According to LDA, Pt2CuAl2 (space group P4/mbm) has a density of states within about 0.4 eV of the Fermi energy of 0.247 states/eV per atom.
According to r2SCAN, a (101̄0) slab of Mg₃La₃Pt₂Pd (space group P6̄2m, No. 189) (6.6 Å film) has a density of states within about 0.2 eV of the Fermi energy of 0.718 states/eV per atom.
At the PET-OMat-S (machine-learned potential) level, La₃Rh₂NiSn₃ (space group P6̄2m, No. 189) shows a G_Hill of 40.03 GPa, a Young's modulus (Voigt–Reuss–Hill average) of 104.2 GPa, a c11 of 133.4 GPa, a c12 of 56.37 GPa, a c13 of 68.56 GPa and a c33 of 136.5 GPa.
At the r2SCAN level, a (110) slab of V₂Pd₃ (space group I4/mmm, No. 139) (3.8 Å film) shows a surface formation energy of 2.17 J/m2.
According to r2SCAN, a neutral Ni vacancy in NiAgAl3 (space group R3m) (35-atom cell, from the pure elements) has an E_form of 0.85 eV.
At the mBEEF level, a (110) slab of AgAuSn (space group F4̄3m, No. 216) (13.6 Å film) (remark: doubtful: it includes the strain energy of another functional's geometry) shows a surface formation energy of 0.69 J/m2.
At the GFN1-xTB (tight binding) level, a substitutional phosphorus impurity at the carbon site (PC) (site 2 of 2) in Si₇C (space group Cm, No. 8) (1 in 4) shows a density of states within about 0.4 eV of the Fermi energy of 0.203 states/eV per atom.
According to PBEsol, a substitutional lead impurity at the chromium site (PbCr) (4-fold site) in Cr₂₃C₆ (space group Fm3̄m, No. 225) (1 in 23) has an energy of substitution of 2.19 eV.
According to SevenNet-l3i5 (machine-learned potential), the (010) surface of La3Ni2Ge2 (space group Immm) (8.6 Å film) has a surface formation energy of 0.88 J/m2.
At the r2SCAN level, a (110) slab of Zr₂MnCu (space group P4/mmm, No. 123) (4.5 Å film) shows a surface formation energy of 1.44 J/m2.
According to r2SCAN+rVV10, a (100) slab of Ti₂Pt₃Zn (space group C2/m, No. 12) (4.1 Å film) has a total magnetic moment per atom of 0.04 μ_B/atom.
At the rev-vdW-DF2 level, a (110) slab of Nb₄Mo₃Cr (space group P4/mmm, No. 123) (11.2 Å film) (remark: doubtful: it includes the strain energy of another functional's geometry) shows a surface formation energy of 2.81 J/m2.
According to LDA, a (001) slab of Hf₃Nb₂C₃N₂ (space group I4/mmm, No. 139) (11.3 Å film) has a density of states within about 0.2 eV of the Fermi energy of 0.340 states/eV per atom.
According to HSE06, a (101̄0) slab of Zr₃RuRh₂ (space group P3̄m1, No. 164) (15.9 Å film) has a workfunction of 3.67 eV.
At the vdW-DF3-opt1 level, Sr2PbO4-type cadmium stannate shows a computed largest energy gap near the Fermi level of 0.423 eV and a computed gap between the highest occupied and lowest unoccupied levels of 0.423 eV.
At the PBEsol level, MnGaIn (space group Amm2, No. 38) shows a lattice parameter along the a axis of 4.394 Å, a b-axis length of 5.496 Å, a c-axis lattice parameter of 8.862 Å, a calculated density of 7.432 g cm⁻³, a mean nearest-neighbour distance of 2.567 Å and a mean bond length at the In site for 10-fold coordination of 2.866 Å.
At the r2SCAN level, a (100) slab of stannite copper cadmium germanium selenide (space group I4̄2m, No. 121) (14.3 Å film) shows a surface formation energy of 0.70 J/m2.
At the BEEF-vdW level, a (100) slab of Fe₄Pt₄Ni (space group I4/mmm, No. 139) (16.1 Å film) shows a total magnetic moment per atom of 1.52 μ_B/atom.
At the PBEsol level, a (101̄0) slab of W₆Ag (space group R3̄, No. 148) (10.3 Å film) shows a surface formation energy of 2.90 J/m2.
According to r2SCAN, BaTaIr (space group P4/nmm) has a computed band-gap energy of 0.00 eV.
According to HSE06, a (101) slab of Mg₄IrCu (space group P4/mmm, No. 123) (9.1 Å film) has a computed band-gap energy of 0.00 eV.
At the r2SCAN level, Ni₃Au₂In₂ (space group R3̄m, No. 166) shows a lattice parameter along the a axis of 4.340 Å and a c-axis lattice parameter of 20.23 Å.
According to PBEsol+DMFT, a substitutional lutetium impurity at the manganese site (LuMn) in τ-manganese aluminum (1 in 16) has a highest long-lived on-site d-electron moment in the paramagnetic (PM) phase of 2.884 Bohr magnetons and a largest equal-time local magnetic moment of any d shell of 3.185 Bohr magnetons.
According to r2SCAN, a substitutional arsenic impurity at the oxygen site (AsO) (5-fold site) in Ba₂LaNbO₆ (space group C2/m, No. 12) (1 in 24) has a total spin magnetic moment of the cell of 1 Bohr magnetons and a maximum local spin moment of 0.455 Bohr magnetons.